At the r²SCAN on r²SCAN+rVV10 geometries level, intact adsorbed MeCHO on clean W(110) surface (at a coverage of 0.88/nm²) shows a work function with the adsorbate of 4.49 eV. According to DFT (r2SCAN), the Si_Hf-F_O associate in HZO (HfZrO4) (space group No. 7) (polar orthorhombic phase, alternating Hf/Zr (001) layers, charge state -1, O site coordinated by 2 Hf (2.13–2.25 Å) and 2 Zr (2.13–2.26 Å)) (remark: such values missed their lab check) has an initial-state O 1s binding-energy shift from the perfect crystal (one atom 3.1 Å from the defect's centre, the higher in value of 2 sorts there) of -0.12 eV, an initial-state O 1s binding-energy shift from the perfect crystal (one atom 3.2 Å from the defect's centre) of -0.17 eV, an initial-state O 1s binding-energy shift from the perfect crystal (one atom 3.6 Å from the defect's centre) of -0.26 eV, an initial-state O 1s binding-energy shift from the perfect crystal (one atom 4.4 Å from the defect's centre) of -0.10 eV and an initial-state O 1s binding-energy shift from the perfect crystal (one atom 5.2 Å from the defect's centre) of -0.33 eV. According to ωB97M-V//ωB97X-D3(BJ), the gas-phase dissociation TiCp(OMe)2 → TiCp(OMe) + OCH3 (remark: not checked against measurements) has a bond dissociation energy at 0 K of 4.33 eV. At the RPBE//r²SCAN+rVV10 level, the reaction OH(surface) + 1/2 F2(g) → F(surface) + 1/2 O2(g) + 1/2 H2(g) on hydroxylated α-Al2O3(0001) with 15.3 × 10¹⁴ bridging OH cm⁻², after replacing 10.2 × 10¹⁴ OH cm⁻² by F (1.37 nm² slab cell) (remark: not checked against measurements) shows a mean reaction energy (from zero up to this coverage) of -0.98 eV. At the DFT (r2SCAN) level, the point defect Si_Hf in baddeleyite-type hafnium oxide (spin-polarized, total moment 1 μB at charge state -1 and 0 μB at charge state -2) shows a mass-weighted displacement ΔQ between the charge states (-1/-2) of 1.88 amu^½ Å and a largest displacement of an atom between the charge states (-1/-2) of 0.12 Å. According to HSE06 ΔSCF on r²SCAN geometries, an O atom (neighbours Ga at 1.83 Å (which has 4 O), Zn at 1.95 Å (4 O), Zn at 1.97 Å (4 O); 2.98 Å from the defect) at an O vacancy holding one H (charge -1; as H on metal; the missing O was bonded to 1 In, 1 Ga and 1 Zn; nearest metals Ga at 1.7 Å, In at 2.1 Å, Zn at 2.5 Å, Ga at 2.9 Å and Ga at 3.1 Å) in amorphous mixed oxide of indium, gallium and zinc in the atomic proportions 1:2:1 (remark: not checked against measurements; a learned potential made the glass; it may ionize in a larger cell; metals trap two of the electrons, and in HSE06 such forms are almost never as stable as charge +1; without the cell's charged background, about 0.2 eV higher per unit of positive charge) has a core-level O 1s binding-energy shift (relative to its element's mean in the defect-free film) of 0.03 eV. At the LAK ΔSCF on r²SCAN geometries level, an O atom (of a hydroxyl; neighbours Ga at 1.87 Å (which has 4 O), In at 2.22 Å (6 O); H at 0.980 Å; 0.98 Å from the defect) at interstitial H (charge +1; as a hydroxyl; nearest metals Ga at 2.4 Å, In at 2.7 Å, Ga at 2.8 Å, Zn at 2.9 Å and Ga at 2.9 Å) in amorphous InGaZnO4 of low density (5.53 g/cm³) (remark: a learned potential made the glass; without the cell's charged background, about 0.2 eV higher per unit of positive charge) shows a core-level O 1s binding-energy shift (relative to its element's mean in the defect-free film) of 1.89 eV. At the B3LYP-D4/C-PCM with no outer waters level, [Ga(OH)4]- in aqueous media (tetrahedral, S = 0) shows a highest harmonic wavenumber of 3813 cm-1.